First-principles data

Cu diffusion along the Σ5 (001) twist grain boundary in fcc Ir by r²SCAN (remark: this method missed its lab check) → activation energy including any defect formation (along [310]) 2.41 eV, activation energy including any defect formation (along [-130]) 2.43 eV, activation energy in the easiest direction minus the bulk's -1.61 eV, activation energy in the easiest direction minus the bulk's, plus the segregation energy -1.87 eV
second transition state in the aqueous oxidation of the Si-Ge bond of SiH(OH)2-GeH3 (a cluster model of SiGe) by H2O2 with F⁻, 3 further explicit waters, etchant at 1 mol/L, its parts already together, multistep oxidation; at this point: Si-Ge breaks by B3LYP-D4/C-PCM → Si-Ge distance (bond to the leaving group) 3.133 Å, magnitude of the imaginary frequency 83 cm-1
aminated monoclinic HfO$_2$(001) with 3.8 bridging NH$_2$ and 3.8 bridging OH per nm², band of the symmetric C-H stretch of CH3 bonded to Si (3 modes per cell) at the reacting site after the step N-H* + SiMe3(NMe2) → N-SiMe3* + HNMe2, 1.1 nm² cell by r²SCAN+rVV10 (remark: the product may have lower forms) → mean length of the stretching bonds 1.095 Å, Cartesian force constant between the bond's two atoms (along the bond) 29.8 eV/Å²
a-InGaZnO (In:Ga:Zn = 5:1:6), Zn atom (bonded to 4 O; 2.38 Å from the defect) at interstitial H (charge -1; as a hydroxyl; nearest metals Zn at 2.4 Å, Zn at 2.4 Å, In at 2.6 Å, In at 2.7 Å and Ga at 3.1 Å) by HSE06 on r²SCAN geometries (remark: such values missed their lab check; a learned potential made the glass; it may ionize in a larger cell; metals trap two of the electrons, and in HSE06 such forms are almost never as stable as charge +1) → quadrupole coupling C_Q of ⁶⁷Zn 19.5 MHz
Se atom taking the place of an N dangling-bond atom backed by two Si and one Ga, near the interface of Si$_3$N$_4$ deposited on polar-face Al$_{0.25}$Ga$_{0.75}$N, 1.4 Å into the amorphous Si3N4 from interface 1, the metal face, (0001), of Al0.25Ga0.75N against Si3N4 by HISS (remark: one site in one model; not checked against measurements) → passivation reaction energy (negative if exothermic) exchanging atoms with trigonal Se and N2 molecules (Fermi level at mid-gap of Al0.25Ga0.75N) -0.44 eV
dissociation of adsorbed Hf(CH$_3$) into adsorbed Hf(CH$_2$) and H on the Hf/N-terminated HfN(100) surface by RPBE//rev-vdW-DF2 (remark: this method puts whole depositions too far uphill) → reaction energy (each species adsorbed separately) -0.19 eV
amorphous In-Ga oxide (In:Ga = 1:1), O atom (bonded to 1 In and 2 Ga; 2.89 Å from the defect) at interstitial H (charge -1; as a hydroxyl; nearest metals Ga at 2.4 Å, Ga at 2.6 Å, Ga at 2.6 Å, In at 2.7 Å and In at 3.4 Å) by r²SCAN (remark: such values missed their lab check; a learned potential made the glass; metals trap two of the electrons, and in HSE06 such forms are almost never as stable as charge +1; the sign means little, as η is near 1) → quadrupole coupling C_Q of ¹⁷O 3.11 MHz, field-gradient asymmetry η 0.92
a bilayer of GaSe-type Ga2SSe (S-Ga-Ga-Se from the bottom) on PtSe2 in AbC AccA stacking, sites lettered from the bottom, anions in capitals, strained to a common lattice by rev-vdW-DF2 (remark: not checked against measurements) → valence band maximum relative to the vacuum above -5.352 eV, conduction band minimum relative to the vacuum above -4.117 eV